{"formula": "Zr2SbN2", "sg": "I4/mmm, tetragonal", "case": "at 2 GPa", "xc": "PET-OMat-S (machine-learned potential)", "volume [A^3/atom]": 17.6}